Calculated properties

Sr2Pd6BP [#166]
functional: DFT-r2SCAN
ε2 at 0.5 eV excluding the intraband (Drude) term: 103
ε2 at 0.75 eV excluding the intraband (Drude) term: 41
ε2 at 1 eV excluding the intraband (Drude) term: 22
ε2 at 1.25 eV excluding the intraband (Drude) term: 11
ε2 at 1.5 eV excluding the intraband (Drude) term: 8.5
ε2 at 2 eV excluding the intraband (Drude) term: 17

MgZn5Ga8 [#82]
functional: DFT-r2SCAN
ε2 at 0.5 eV excluding the intraband (Drude) term: 99
ε2 at 0.75 eV excluding the intraband (Drude) term: 120
ε2 at 1 eV excluding the intraband (Drude) term: 104
ε2 at 1.25 eV excluding the intraband (Drude) term: 89
ε2 at 1.5 eV excluding the intraband (Drude) term: 77
ε2 at 2 eV excluding the intraband (Drude) term: 47

Ag2GaGeSe4 [#82]
functional: r2SCAN+rVV10
ε2 at 0.5 eV excluding the intraband (Drude) term: 0.00
ε2 at 0.75 eV excluding the intraband (Drude) term: 0.00
ε2 at 1 eV excluding the intraband (Drude) term: 0.01
ε2 at 1.25 eV excluding the intraband (Drude) term: 1.9
ε2 at 1.5 eV excluding the intraband (Drude) term: 8.1
ε2 at 2 eV excluding the intraband (Drude) term: 2.7

LaAuH [#129]
functional: DFT-r2SCAN
ε2 at 3 eV excluding the intraband (Drude) term: 12
ε2 at 5 eV excluding the intraband (Drude) term: 5.8

Ta4ZnSi [#124]
functional: DFT-r2SCAN
ε2 at 0.5 eV excluding the intraband (Drude) term: 51
ε2 at 0.75 eV excluding the intraband (Drude) term: 32
ε2 at 1 eV excluding the intraband (Drude) term: 27
ε2 at 1.25 eV excluding the intraband (Drude) term: 25
ε2 at 1.5 eV excluding the intraband (Drude) term: 26
ε2 at 2 eV excluding the intraband (Drude) term: 23

La2SnBi5 [#65]
functional: r2SCAN+rVV10
ε2 at 3 eV excluding the intraband (Drude) term: 15
ε2 at 5 eV excluding the intraband (Drude) term: 6.3

Ta3Nb4W [#123]
functional: DFT-r2SCAN
ε2 at 3 eV excluding the intraband (Drude) term: 20
ε2 at 5 eV excluding the intraband (Drude) term: 22

Zr3Sn [Cmcm]
functional: DFT-r2SCAN
ε2 at 0.5 eV excluding the intraband (Drude) term: 71
ε2 at 0.75 eV excluding the intraband (Drude) term: 52
ε2 at 1 eV excluding the intraband (Drude) term: 39
ε2 at 1.25 eV excluding the intraband (Drude) term: 27
ε2 at 1.5 eV excluding the intraband (Drude) term: 23
ε2 at 2 eV excluding the intraband (Drude) term: 21

C15 TbMn2 [Fd-3m]
functional: DFT-r2SCAN
ε2 at 0.5 eV excluding the intraband (Drude) term: 46
ε2 at 0.75 eV excluding the intraband (Drude) term: 40
ε2 at 1 eV excluding the intraband (Drude) term: 36
ε2 at 1.25 eV excluding the intraband (Drude) term: 33
ε2 at 1.5 eV excluding the intraband (Drude) term: 30
ε2 at 2 eV excluding the intraband (Drude) term: 15

Y4AsPS2 [P2/m]
functional: DFT-r2SCAN
ε2 at 3 eV excluding the intraband (Drude) term: 5.4
ε2 at 5 eV excluding the intraband (Drude) term: 7.3

Mg3WIr4 [P4/mmm]
functional: DFT-r2SCAN
ε2 at 0.5 eV excluding the intraband (Drude) term: 72
ε2 at 0.75 eV excluding the intraband (Drude) term: 52
ε2 at 1 eV excluding the intraband (Drude) term: 31
ε2 at 1.25 eV excluding the intraband (Drude) term: 27
ε2 at 1.5 eV excluding the intraband (Drude) term: 28
ε2 at 2 eV excluding the intraband (Drude) term: 22

Zr3TiC2Sb2 [#156]
functional: DFT-r2SCAN
ε2 at 3 eV excluding the intraband (Drude) term: 12
ε2 at 5 eV excluding the intraband (Drude) term: 11

Mg2Ga5Al [#55]
functional: DFT-r2SCAN
ε2 at 3 eV excluding the intraband (Drude) term: 8.1
ε2 at 5 eV excluding the intraband (Drude) term: 1.8

ErCu2In [#225]
functional: DFT-r2SCAN
ε2 at 3 eV excluding the intraband (Drude) term: 14
ε2 at 5 eV excluding the intraband (Drude) term: 9.1

SrMg4AgIn2 [R-3m]
functional: DFT-r2SCAN
ε2 at 0.5 eV excluding the intraband (Drude) term: 37
ε2 at 0.75 eV excluding the intraband (Drude) term: 52
ε2 at 1 eV excluding the intraband (Drude) term: 42
ε2 at 1.25 eV excluding the intraband (Drude) term: 39
ε2 at 1.5 eV excluding the intraband (Drude) term: 46
ε2 at 2 eV excluding the intraband (Drude) term: 34

Y6PTe3Se2 [#12]
functional: r2SCAN+rVV10
ε2 at 3 eV excluding the intraband (Drude) term: 3.5
ε2 at 5 eV excluding the intraband (Drude) term: 8.9